According to r²SCAN+U, dysprosium chromate(V) (#98) has an average atomic basin volume of dysprosium from Bader analysis of 12.8 Å^3, an average atomic basin volume of chromium from Bader analysis of 7.6 Å^3 and an average atomic basin volume of oxygen from Bader analysis of 14.6 Å^3.

According to r²SCAN+rVV10, CuC$_2$NH$_2$Br (#2) has an average atomic basin volume of copper from Bader analysis of 13.6 Å^3, an average atomic basin volume of carbon from Bader analysis of 9.5 Å^3, an average atomic basin volume of nitrogen from Bader analysis of 13.2 Å^3, an average atomic basin volume of hydrogen from Bader analysis of 6.3 Å^3 and an average atomic basin volume of bromine from Bader analysis of 34.1 Å^3.

At the r²SCAN level, Ba2Cu6P3 (P-62m) shows an average atomic basin volume of barium from Bader analysis of 27.3 Å^3, an average atomic basin volume of copper from Bader analysis of 14.8 Å^3 and an average atomic basin volume of phosphorus from Bader analysis of 25.5 Å^3.

According to r²SCAN, CuGa$_2$LaRh (#129) has an average atomic basin volume of lanthanum from Bader analysis of 21.6 Å^3, an average atomic basin volume of rhodium from Bader analysis of 22.4 Å^3, an average atomic basin volume of copper from Bader analysis of 16.4 Å^3 and an average atomic basin volume of gallium from Bader analysis of 16.5 Å^3.

At the r²SCAN level, AgCu$_2$Pd (#123) shows an average atomic basin volume of palladium from Bader analysis of 16.3 Å^3, an average atomic basin volume of copper from Bader analysis of 11.7 Å^3 and an average atomic basin volume of silver from Bader analysis of 15.4 Å^3.

At the r²SCAN level, Ir2Pd3 (R-3m) shows an average atomic basin volume of iridium from Bader analysis of 14.6 Å^3 and an average atomic basin volume of palladium from Bader analysis of 14.5 Å^3.

At the r²SCAN level, K$_2$MgO$_4$Si (#29) shows an average atomic basin volume of potassium from Bader analysis of 18.7 Å^3, an average atomic basin volume of magnesium from Bader analysis of 5.0 Å^3, an average atomic basin volume of silicon from Bader analysis of 2.8 Å^3 and an average atomic basin volume of oxygen from Bader analysis of 17.8 Å^3.

At the r²SCAN+U+rVV10 level, Co2FeCl6 (Ibam) shows an average atomic basin volume of cobalt from Bader analysis of 12.7 Å^3, an average atomic basin volume of iron from Bader analysis of 13.2 Å^3 and an average atomic basin volume of chlorine from Bader analysis of 31.7 Å^3.

At the r²SCAN level, manganese disulphide (#14) shows an average atomic basin volume of manganese from Bader analysis of 8.9 Å^3 and an average atomic basin volume of sulfur from Bader analysis of 15.9 Å^3.

At the r²SCAN level, IrSiY (#129) shows an average atomic basin volume of yttrium from Bader analysis of 16.9 Å^3, an average atomic basin volume of iridium from Bader analysis of 20.6 Å^3 and an average atomic basin volume of silicon from Bader analysis of 19.3 Å^3.

At the r²SCAN level, Au$_6$NiZn$_5$ (#71) shows an average atomic basin volume of nickel from Bader analysis of 11.3 Å^3, an average atomic basin volume of gold from Bader analysis of 19.4 Å^3 and an average atomic basin volume of zinc from Bader analysis of 11.1 Å^3.

At the r²SCAN+rVV10 level, C$_6$H$_4$F$_8$N$_2$P$_4$ (#2) shows an average atomic basin volume of carbon from Bader analysis of 10.3 Å^3, an average atomic basin volume of hydrogen from Bader analysis of 6.1 Å^3, an average atomic basin volume of phosphorus from Bader analysis of 16.5 Å^3, an average atomic basin volume of nitrogen from Bader analysis of 13.3 Å^3 and an average atomic basin volume of fluorine from Bader analysis of 16.0 Å^3.

At the r²SCAN level, Al$_2$Sn$_2$Y (#63) shows an average atomic basin volume of yttrium from Bader analysis of 16.6 Å^3, an average atomic basin volume of aluminum from Bader analysis of 17.7 Å^3 and an average atomic basin volume of tin from Bader analysis of 29.4 Å^3.

At the r²SCAN level, I$_2$O$_6$Se$_2$Sr$_3$ (#5) shows an average atomic basin volume of strontium from Bader analysis of 17.9 Å^3, an average atomic basin volume of selenium from Bader analysis of 17.3 Å^3, an average atomic basin volume of iodine from Bader analysis of 48.3 Å^3 and an average atomic basin volume of oxygen from Bader analysis of 15.8 Å^3.

According to r²SCAN, Cu$_2$GaS$_3$ (#9) has an average atomic basin volume of copper from Bader analysis of 13.2 Å^3, an average atomic basin volume of gallium from Bader analysis of 12.5 Å^3 and an average atomic basin volume of sulfur from Bader analysis of 23.4 Å^3.

According to r²SCAN, AsP$_3$Sc$_6$ (#11) has an average atomic basin volume of scandium from Bader analysis of 13.0 Å^3, an average atomic basin volume of arsenic from Bader analysis of 32.8 Å^3 and an average atomic basin volume of phosphorus from Bader analysis of 30.1 Å^3.

According to r²SCAN, Ba(O2)2 (P21/c) has an average atomic basin volume of barium from Bader analysis of 23.4 Å^3 and an average atomic basin volume of oxygen from Bader analysis of 14.7 Å^3.

At the r²SCAN level, Au$_6$HfIn (#12) shows an average atomic basin volume of hafnium from Bader analysis of 12.7 Å^3, an average atomic basin volume of gold from Bader analysis of 19.5 Å^3 and an average atomic basin volume of indium from Bader analysis of 15.8 Å^3.

At the r²SCAN level, AgF$_6$PdZn (#15) shows an average atomic basin volume of silver from Bader analysis of 19.2 Å^3, an average atomic basin volume of zinc from Bader analysis of 8.8 Å^3, an average atomic basin volume of palladium from Bader analysis of 12.9 Å^3 and an average atomic basin volume of fluorine from Bader analysis of 14.2 Å^3.

At the r²SCAN level, CuInNi$_4$Se$_8$ (#216) shows an average atomic basin volume of copper from Bader analysis of 15.9 Å^3, an average atomic basin volume of nickel from Bader analysis of 11.0 Å^3, an average atomic basin volume of indium from Bader analysis of 20.3 Å^3 and an average atomic basin volume of selenium from Bader analysis of 24.8 Å^3.

According to r²SCAN, CdPtSr (#62) has an average atomic basin volume of strontium from Bader analysis of 19.0 Å^3, an average atomic basin volume of platinum from Bader analysis of 31.3 Å^3 and an average atomic basin volume of cadmium from Bader analysis of 22.5 Å^3.

According to r²SCAN, BaIn$_6$Ir (#123) has an average atomic basin volume of barium from Bader analysis of 29.0 Å^3, an average atomic basin volume of iridium from Bader analysis of 26.2 Å^3 and an average atomic basin volume of indium from Bader analysis of 25.8 Å^3.

At the r²SCAN level, LaNiSb$_2$ (#139) shows an average atomic basin volume of lanthanum from Bader analysis of 22.7 Å^3, an average atomic basin volume of nickel from Bader analysis of 14.7 Å^3 and an average atomic basin volume of antimony from Bader analysis of 30.6 Å^3.

At the r²SCAN+rVV10 level, AsPRb$_2$Zn$_2$ (#187) shows an average atomic basin volume of rubidium from Bader analysis of 28.0 Å^3, an average atomic basin volume of zinc from Bader analysis of 19.0 Å^3, an average atomic basin volume of arsenic from Bader analysis of 33.8 Å^3 and an average atomic basin volume of phosphorus from Bader analysis of 32.6 Å^3.

At the r²SCAN+rVV10 level, C16H32CoN2O16P4 (P-1) shows an average atomic basin volume of nitrogen from Bader analysis of 12.4 Å^3, an average atomic basin volume of hydrogen from Bader analysis of 4.7 Å^3, an average atomic basin volume of cobalt from Bader analysis of 9.1 Å^3, an average atomic basin volume of carbon from Bader analysis of 10.4 Å^3, an average atomic basin volume of phosphorus from Bader analysis of 2.9 Å^3 and an average atomic basin volume of oxygen from Bader analysis of 16.8 Å^3.

According to r²SCAN+rVV10, KRbSSe$_2$Sn (#2) has an average atomic basin volume of rubidium from Bader analysis of 29.6 Å^3, an average atomic basin volume of potassium from Bader analysis of 22.6 Å^3, an average atomic basin volume of tin from Bader analysis of 20.4 Å^3, an average atomic basin volume of selenium from Bader analysis of 45.1 Å^3 and an average atomic basin volume of sulfur from Bader analysis of 36.6 Å^3.

At the r²SCAN level, O$_5$ScSr$_2$Tl (#46) shows an average atomic basin volume of thallium from Bader analysis of 20.7 Å^3, an average atomic basin volume of strontium from Bader analysis of 16.8 Å^3, an average atomic basin volume of scandium from Bader analysis of 8.1 Å^3 and an average atomic basin volume of oxygen from Bader analysis of 15.2 Å^3.

According to r²SCAN+rVV10, AuFO$_2$ (#20) has an average atomic basin volume of gold from Bader analysis of 19.1 Å^3, an average atomic basin volume of oxygen from Bader analysis of 11.1 Å^3 and an average atomic basin volume of fluorine from Bader analysis of 12.5 Å^3.

According to r²SCAN+rVV10, AgAtCl$_5$ (#2) has an average atomic basin volume of silver from Bader analysis of 17.1 Å^3, an average atomic basin volume of astatine from Bader analysis of 29.0 Å^3 and an average atomic basin volume of chlorine from Bader analysis of 30.7 Å^3.

According to r²SCAN, ScHfIrPd (F-43m) has an average atomic basin volume of scandium from Bader analysis of 10.0 Å^3, an average atomic basin volume of hafnium from Bader analysis of 13.4 Å^3, an average atomic basin volume of iridium from Bader analysis of 26.0 Å^3 and an average atomic basin volume of palladium from Bader analysis of 20.5 Å^3.

According to r²SCAN, Cd$_2$Cs$_3$Pb$_2$Rb (#6) has an average atomic basin volume of cesium from Bader analysis of 45.9 Å^3, an average atomic basin volume of rubidium from Bader analysis of 36.2 Å^3, an average atomic basin volume of cadmium from Bader analysis of 41.8 Å^3 and an average atomic basin volume of lead from Bader analysis of 58.7 Å^3.

According to r²SCAN, AcBaMnN$_4$ (#11) has an average atomic basin volume of barium from Bader analysis of 26.1 Å^3, an average atomic basin volume of manganese from Bader analysis of 7.5 Å^3, an average atomic basin volume of actinium from Bader analysis of 22.0 Å^3 and an average atomic basin volume of nitrogen from Bader analysis of 17.1 Å^3.